Computed values

Calculations on the reaction O-SiMe2(OMe)* + H2O → O-SiMe2(OH)* + MeOH (co-reactant's ligand exchange; following O-H* + SiMe2(OMe)2 → O-SiMe2(OMe)* + MeOH; the grafted Si is bonded to one O of the surface) on SiO2(101) (α-cristobalite, 4.9 single silanols/nm²) (calculated in a cell of 1.63 square nanometers) with HSE06-D3(BJ)//r²SCAN+rVV10 with a ωB97M-V cluster correction (remark: not checked against measurements) yield an adsorption energy before reaction (negative if bound) of -0.78 eV, a reaction energy (from the separated reactants to the separated products) of 0.01 eV, a reaction energy (from the separated reactants to the adsorbed products, before desorption) of -0.79 eV and a desorption energy of the gaseous product of 0.81 eV. With r²SCAN on r²SCAN+rVV10 geometries, we obtain for intact adsorbed BF3 on aminated monoclinic HfO2(001), with 3.8 bridging NH2 and 3.8 bridging OH per nm² (coverage 0.95 per nm²) (remark: the surface is metastable, as it has a lower form) a shift of the vacuum level by the adsorbate (relative to the adsorbate-free surface) of 0.87 eV. Calculations on the reaction Al(CH3)2Cl* → Al(CH3)Cl* + CH3* on Al/Sc-terminated Al3Sc(111) precovered with 10.3 Sc per nm² (1.16 nm² cell) with harmonic transition-state theory on rev-vdW-DF2 (remark: this method missed its lab check on clean surfaces' barriers; the barrier may be too high, as the path starts above the reactants' lowest state; may be too fast, as any rise to the separated fragments isn't counted) yield a log10 of the reaction probability per collision from the gas (300 °C) of 0.0. Calculations on a surface Cu atom (bonded to H and 7 Cu; 0.1 Å above the adsorbate-free surface's top heavy atom; one of 2 alike) beside the adsorbed product of the step NH3 → NH2* + H* (NH3 dissociates at a bond to H) on Cu(110) (clean surface) (adsorbate coverage of 0.93 per nm²) with r²SCAN ΔSCF on r²SCAN+rVV10 geometries (remark: the product may have lower forms) yield a core-level Cu 2p3/2 binding energy (from the Fermi level, calibrated to one measured line) of 932.57 eV, a core-level Cu 2p3/2 binding-energy shift (relative to the substrate's own line) of -0.23 eV, an initial-state part of the Cu 2p3/2 shift (relative to the substrate's own line) of -0.33 eV and a final-state (screening) part of the Cu 2p3/2 shift (relative to the substrate's own line) of 0.10 eV. Calculations on an In atom (neighbours O at 2.03, 2.06, 2.11 and 2.13 Å; nearest metal Zn at 3.09 Å; 7.7 Å from the defect) at an O vacancy holding one H (charge 0; as H on metal; the missing O was bonded to 1 In and 2 Ga; nearest metals Ga at 1.7 Å, Ga at 1.7 Å, Zn at 2.9 Å, In at 3.4 Å and Zn at 3.5 Å) in amorphous InGaZnO4 (cooled at 270 K/ps) with HSE06 on r²SCAN geometries (remark: a learned potential made the glass; this form is never the stable one in HSE06) yield a net s spin on the atom (in its PAW sphere) of 0.003 electrons, a net p spin on the atom (in its PAW sphere) of 0.002 electrons and a net d spin on the atom (in its PAW sphere) of 0.001 electrons. Calculations on the Al-terminated θ-CuAl2(110) / 3 atomic planes of N-terminated rock-salt TiN(111) / Al-terminated θ-CuAl2(110) junction (layers given from bottom to top, coincidence supercell of 7:19:7 surface cells, strain ≤ 1.8%, close-packed directions rotated by 10° then 10° from one crystal to the next) with PBEsol (remark: the same calculation in r2SCAN missed its lab check; an idealized interface; a layer is distorted or partly rebuilt; a lower structure may exist) yield a work of adhesion (between the TiN and the upper CuAl2) of 1.99 J/m². Calculations on the band of the Si-B stretch of BH2 bonded to two Si (the lower in wavenumber of 2 such; one mode per cell) at the reacting site after the step BH3(g) + H* → BH2* + H2(g) (at a surface Si atom) on H-covered Si(001)-2×1 (2.4 nm² cell) with PBEsol (remark: other bonds also changed, which the equation doesn't show; the product may have lower forms) yield a mean length of the stretching bonds of 2.073 Å. Calculations on Ge at the As position in ordered AlSb0.125As0.875 (space group F-43m, #216) (ordered alloy, 24g site, 4 Al neighbours at a mean 2.47 Å) with HSE06 (remark: may be too deep; not checked against measurements) yield a transition level above valence band (0/-1) of 0.42 eV and a transition level below conduction band (0/-1) of 1.24 eV. Calculations on Mg at the B position in boron nitride (BN) (space group F-43m, #216) (charge 0, spin 1/2, about C3v symmetry, nucleus: Mg with 4 N at 1.82 to 1.87 Å, part of the defect, 1.87 Å from the atom with the most spin) with DD-PBE0 on HSE06 geometries yield a quadrupole coupling eQVzz/h of ²⁵Mg of 17.0 MHz and a net spin on the atom (in its Voronoi cell) of 0.025 electrons. Calculations on the recoil ejection of Mo from the surface of (110)-oriented molybdenum with 4.8 × 10¹⁴ sulfur atoms/cm² added to its bare surface (kick along the outward normal to Mo, 10 Mo-Mo and 1 Mo-S bonds to the surface, 1.83 Å below the highest atom, 0.84 nm² cell at 0 K, one trajectory at 7.765 eV recoil) with r²SCAN molecular dynamics yield a rise of the Mo (at 14.6 fs) of 0.56 Å, a rise of the Mo (at 27.32 fs) of 1.01 Å, a rise of the Mo (at 44.01 fs) of 1.54 Å, a rise of the Mo (at 62.56 fs) of 2.07 Å, a rise of the Mo (at 80.07 fs) of 2.51 Å and a rise of the Mo (at 104.26 fs) of 3.04 Å. With PBEsol, we obtain for the band of the antisymmetric Hf-N stretch of N bonded to two C and Hf (mixed with the rock of CH3 bonded to N; skeletal bend at N bonded to two C and Hf; 2 modes per cell) at the reacting site after the step O-H* + Hf(NMe2)4 → O-Hf(NMe2)3* + HNMe2 on AlN(10-10) fully covered with Al–OH and N–H groups (one adsorbate per top-layer Al or N) (cell covering 0.9 square nanometres) (remark: the product may have lower forms) a mean length of the stretching bonds of 2.068 Å. With RPBE, we obtain for Nb3B4 (niobium boride) (space group Immm, #71) (remark: not checked against measurements) a ballistic conductance per area (across the (001) plane) of 0.620 ×10¹⁵ S/m², a ballistic conductance per area (across the (100) plane) of 0.809 ×10¹⁵ S/m², a ballistic conductance per area (across the (010) plane) of 0.721 ×10¹⁵ S/m², a ballistic conductance per area (across the (110) plane) of 0.726 ×10¹⁵ S/m², a ballistic conductance per area (across the (101) plane) of 0.802 ×10¹⁵ S/m² and a ballistic conductance per area (across the (011) plane) of 0.717 ×10¹⁵ S/m². With PBEsol on HSE06 geometries, we obtain for Mo at the Zr position in baddeleyite (zirconium dioxide) (charge 0, spin 1, about C1 symmetry, nucleus: Zr with 7 O at 2.06 to 2.26 Å, 3.45 Å from the atom with the most spin) (remark: hardly checked against measurements for such a metal; the isotropic part is numerically unsure by about 3 MHz; the isotropic part lacks core polarization) an isotropic ⁹¹Zr hyperfine coupling a of -5.67 MHz. Calculations on an In atom (bonded to 6 O; 2.60 Å from the defect) at interstitial H (charge +1; as a hydroxyl; nearest metals In at 2.4 Å, In at 2.6 Å, Ga at 3.0 Å, In at 3.1 Å and In at 3.3 Å) in amorphous indium gallium zinc oxide with an atomic ratio of In:Ga:Zn = 3:2:1 with HSE06 on r²SCAN geometries (remark: such values missed their lab check, which had only other elements; a learned potential made the glass) yield a quadrupole coupling C_Q of ¹¹⁵In of -180 MHz. Calculations on an O atom (bonded to 3 Al at 1.74 to 1.99 Å; 2.5 Å from the defect's centre; 5.3 Å into the amorphous Al2O3 from the interface) at an O vacancy (charge +2; 5.2 Å into the amorphous Al2O3 from the interface) in a stack of a-Al2O3 on a-InGa3Zn2O8 with HSE06 ΔSCF (remark: atoms' shifts narrowly missed their lab check; one small model of the interface) yield a core-level O 1s binding-energy shift (relative to the mean line inside the amorphous Al2O3 without the defect) of 0.33 eV. With r2SCAN, we obtain for 2H-CdS (P6₃mc) with I substituting for 2.78% of the S, 5.5×10²⁰ cm⁻³ (ordered neutral dopants, r2SCAN+rVV10 lattice parameters of the pristine host, spin-orbit coupling neglected) (remark: not checked against measurements) a Fermi level above the conduction band edge of 0.943 eV.